Simulation summary

When the Sr$_{Bi}$ defect in orthorhombic bismuth metasilicate [#36] is calculated with r²SCAN, against HSE06's band edges, the depth of the donor charge transition level from the CBM is 3.30 eV, the E$_{A}$ − E$_{V}$ is 0.72 eV and the deepest defect level measured from the nearest band edge is 0.72 eV.
When the Lu$_{Sn}$ defect in tin disulfide (SnS$_{2}$) [#227] is calculated with r²SCAN, against HSE06's band edges, the depth of the donor charge transition level from the CBM is 1.32 eV, the E$_{A}$ − E$_{V}$ is 0.75 eV and the deepest defect level measured from the nearest band edge is 0.75 eV.
When a vanadium-for-Sc substitution in Sc$_{2}$Sr$_{2}$O$_{5}$ [#12] is calculated with r²SCAN, against HSE06's band edges, the depth of the donor charge transition level from the CBM is 1.88 eV, the E$_{A}$ − E$_{V}$ is 4.37 eV and the deepest defect level measured from the nearest band edge is 2.00 eV.
When Sb on Hf's site in Ba4HfO6 [R-3c] is calculated with r²SCAN, against HSE06's band edges, the depth of the donor charge transition level from the CBM is 1.11 eV, the E$_{A}$ − E$_{V}$ is 3.40 eV and the deepest defect level measured from the nearest band edge is 1.11 eV.
When the Cu$_{i}$ defect in AlIn$_{7}$Sb$_{8}$ [#216] is calculated with a hydrogen-like model (on r²SCAN+rVV10's band mass) (remark: a hydrogen-like estimate), the depth of the donor charge transition level from the CBM is 0.00 eV and the deepest defect level measured from the nearest band edge is 0.00 eV.
We ran r²SCAN, against HSE06's band edges on the Nb$_{V}$ defect in scheelite-type yttrium orthovanadate and found that its depth of the donor charge transition level from the CBM is 3.98 eV and its deepest defect level measured from the nearest band edge is 0.42 eV.
We ran r²SCAN+rVV10, against HSE06's band edges on the Co$_{i}$ defect in SbAs$_{3}$Te$_{6}$ [#11] and found that its depth of the donor charge transition level from the CBM is 0.10 eV, its E$_{A}$ − E$_{V}$ is 0.56 eV and its deepest defect level measured from the nearest band edge is 0.12 eV.
We ran r²SCAN, against HSE06's band edges on the C$_{i}$ defect in CaSr$_{3}$O$_{4}$ [#221] and found that its depth of the donor charge transition level from the CBM is 2.60 eV, its E$_{A}$ − E$_{V}$ is 3.66 eV and its deepest defect level measured from the nearest band edge is 2.26 eV.
We ran r²SCAN+rVV10, against HSE06's band edges on the Li$_{i}$ defect in tetraarsenic triselenide (As$_{4}$Se$_{3}$) [#62] (remark: relaxed again to a volume 10% larger than its try's) and found that its depth of the donor charge transition level from the CBM is 0.63 eV, its E$_{A}$ − E$_{V}$ is 1.78 eV and its deepest defect level measured from the nearest band edge is 0.63 eV.
We ran a hydrogen-like model (on r²SCAN+rVV10's band mass) on the Ga$_{i}$ defect in BiGa$_{2}$P [#122] (remark: a hydrogen-like estimate) and found that its depth of the donor charge transition level from the CBM is 0.00 eV and its deepest defect level measured from the nearest band edge is 0.00 eV.
When the Zr$_{Mo}$ defect in barium trimolybdate (BaMo$_{3}$O$_{10}$) [#14] is calculated with r²SCAN, against HSE06's band edges, the depth of the donor charge transition level from the CBM is 1.82 eV, the E$_{A}$ − E$_{V}$ is 2.01 eV and the deepest defect level measured from the nearest band edge is 1.82 eV.
We ran r²SCAN+rVV10, against HSE06's band edges on the Au$_{Hg}$ defect in alpha-mercury sulfide and found that its depth of the donor charge transition level from the CBM is 1.62 eV, its E$_{A}$ − E$_{V}$ is 0.76 eV and its deepest defect level measured from the nearest band edge is 0.76 eV.
We ran r²SCAN, against HSE06's band edges on the N$_{O}$ defect in AgMoO$_{6}$P [#14] and found that its depth of the donor charge transition level from the CBM is 2.42 eV, its deepest defect level measured from the nearest band edge is 1.44 eV, its E$_{A}$ − E$_{V}$ is 1.44 eV, its classical capture barrier is 0.48 eV and its acceptor-related emission peak energy is 1.18 eV.
We ran a hydrogen-like model (on r²SCAN's band mass) on the Si$_{i}$ defect in Th3P4-type zirconium(IV) nitride (remark: a hydrogen-like estimate) and found that its depth of the donor charge transition level from the CBM is 0.00 eV and its deepest defect level measured from the nearest band edge is 0.05 eV.
We ran r²SCAN, against HSE06's band edges on the N$_{i}$ defect in Sc$_{3}$YO$_{6}$ [#11] and found that its depth of the donor charge transition level from the CBM is 2.08 eV, its E$_{A}$ − E$_{V}$ is 2.19 eV and its deepest defect level measured from the nearest band edge is 2.08 eV.
When the C$_{i}$ defect in Bi$_{4}$As$_{2}$Se$_{3}$ [#164] is calculated with r²SCAN+rVV10, against HSE06's band edges, the depth of the donor charge transition level from the CBM is 0.07 eV, the E$_{A}$ − E$_{V}$ is 0.54 eV and the deepest defect level measured from the nearest band edge is 0.24 eV.
When a vanadium-for-Si substitution in 2H-silicon carbide [#186] is calculated with r²SCAN, against HSE06's band edges, the depth of the donor charge transition level from the CBM is 1.75 eV, the E$_{A}$ − E$_{V}$ is 2.14 eV and the deepest defect level measured from the nearest band edge is 1.42 eV.
We ran r²SCAN, against HSE06's band edges on interstitial Ag in BiNbO4 [Pnna] and found that its depth of the donor charge transition level from the CBM is 1.04 eV, its E$_{A}$ − E$_{V}$ is 3.31 eV and its deepest defect level measured from the nearest band edge is 1.57 eV.
When the Cl$_{i}$ defect in Ti$_{7}$Zr$_{5}$O$_{24}$ [#7] is calculated with r²SCAN, against HSE06's band edges, the depth of the donor charge transition level from the CBM is 2.97 eV, the E$_{A}$ − E$_{V}$ is 1.86 eV and the deepest defect level measured from the nearest band edge is 1.86 eV.
We ran r²SCAN, against HSE06's band edges on the As$_{Se}$ defect in Bi$_{4}$O$_{4}$Se$_{3}$ [#38] and found that its depth of the donor charge transition level from the CBM is 0.80 eV, its E$_{A}$ − E$_{V}$ is 0.43 eV and its deepest defect level measured from the nearest band edge is 0.43 eV.
We ran a hydrogen-like model (on r²SCAN+rVV10's band mass) on interstitial As in In3GaSb4 [I-42m] (remark: a hydrogen-like estimate) and found that its depth of the donor charge transition level from the CBM is 0.00 eV and its deepest defect level measured from the nearest band edge is 0.00 eV.
We ran r²SCAN, against HSE06's band edges on Co on Te's site in TeSeO4 [Ima2] and found that its depth of the donor charge transition level from the CBM is 3.69 eV and its deepest defect level measured from the nearest band edge is 1.74 eV.
We ran r²SCAN, against HSE06's band edges on interstitial Cu in Mg2SeS [P-4m2] and found that its depth of the donor charge transition level from the CBM is 0.41 eV and its deepest defect level measured from the nearest band edge is 0.41 eV.
When the Ni$_{i}$ defect in ε-bismuth oxide [#56] is calculated with r²SCAN, against HSE06's band edges, the depth of the donor charge transition level from the CBM is 0.26 eV, the E$_{A}$ − E$_{V}$ is 3.01 eV and the deepest defect level measured from the nearest band edge is 1.29 eV.